Simulation summary

MgPdBr6 (#163) by HSE06 => computed smallest direct gap 2.11 eV, computed E_gap with SO coupling 1.83 eV
Ti3N2 (#70) by r2SCAN => computed bandgap 0.0 eV
SrPt2As2 (#139), (101) face by r2SCAN => surface energy per unit area 0.4 J m-2
Y4RhSe3 (#63) by r2SCAN => incompressibility 65 GPa
Al2SnTe4 (#97) by r2SCAN+rVV10 => mass per unit volume 5.19 g/cm³, decomposition energy (negative if stable) 61 meV atom⁻¹, cohesive energy Ec 3.40 eV per atom
ordered In0.5Al0.5As (#33), (120) face by r2SCAN => surface energy per unit area 0.6 J m-2
SrCa2F6 (#139) by HSE06 => computed smallest direct gap 9.33 eV
Sn5O6 (P21/c), (210) surface by r2SCAN => surface energy per unit area 0.5 J m-2
Cr3Nb9S16 (P-3m1) by HSE06 => computed bandgap 0.0 eV
CsTa26Nb4S4 (#123) by r2SCAN => mean atomic volume 19 A^3/atom
AlN (Fm-3m) by r2SCAN => enthalpy of formation -1.5 eV per atom [experiment: AlN (P63mc): formation enthalpy = -76.5 kcal/mol (298 K)]
Ga2Al7As9 (P31m) by r2SCAN+rVV10 => enthalpy of formation -0.6 eV per atom
GdHf16Ta(CN2)9N18 (P3) by r2SCAN => incompressibility 172 GPa
ordered Ba0.75Sr0.25O (#166) by r2SCAN => net magnetic moment μ 0.0 μB/atom
Co2OsGe4Te2 (P21/c) by r2SCAN => net magnetic moment μ 0.0 μB/atom
Zn23PdO24 (#12), (20-1) face by r2SCAN => surface energy per unit area 0.9 J m-2
RbAgHfTe2S (#11) by r2SCAN => mean atomic volume 29 A^3/atom
Cu2SeBr (R3m) by rev-vdW-DF2 => mass per unit volume 5.44 g/cm³, decomposition energy (negative if stable) 17 meV atom⁻¹, electronic DOS g(EF) 0.54 per eV per atom
Sr3GaN3 (P63/m) by r2SCAN => mass per unit volume 4.63 g/cm³, decomposition energy (negative if stable) -30 meV atom⁻¹, cohesive energy Ec 4.02 eV per atom [experiment: density = 4.616 g/cm³ (hexagonal, 235 K, X-ray density)]
NaNb3N4 (P-3m1), (01-13) surface by r2SCAN => surface energy per unit area 1.3 J m-2
Hf3Ge2N2 (#164), (0001) face, slab: large by learned potential, on a structure that it relaxed and DFT didn't => E_ads of CO (MLIP energy and geometry, no DFT relaxation) -0.08 eV
TiTa2Au (#129) by r2SCAN => net magnetic moment μ 0.0 μB/atom
Cu2SiS3 (C2) by HSE06 => enthalpy of formation -0.5 eV per atom
Sc2MoO6 (#13) by HSE06 => computed smallest direct gap 3.86 eV, computed E_gap with SO coupling 3.85 eV
Ba3Si4Te (#140) by r2SCAN => enthalpy of formation -0.8 eV per atom
Tutton's salt K2Zn(SO4)2·6H2O by r2SCAN => STH level depth 3.28 eV, self-trapping energy EST of a hole 1.37 eV
Sr2AuAl7 (#115) by r2SCAN => incompressibility 63 GPa
SrLa8Zr7N16 (R-3m) by r2SCAN => net magnetic moment μ 0.0 μB/atom
InBO3 (P-31c) by HSE06 => net magnetic moment μ 0.0 μB/atom
Si24O48(O2) (#123) by r2SCAN => mass per unit volume 1.45 g/cm³, decomposition energy (negative if stable) 24 meV atom⁻¹, cohesive energy Ec 6.35 eV per atom
Co6Ga2N (#139) by r2SCAN => mass per unit volume 8.82 g/cm³, decomposition energy (negative if stable) 137 meV atom⁻¹, cohesive energy Ec 4.36 eV per atom, electronic DOS g(EF) 0.57 per eV per atom
NaNd3CuHf(SO4)4(TeO3)4 (#1) by r2SCAN+U => incompressibility 48 GPa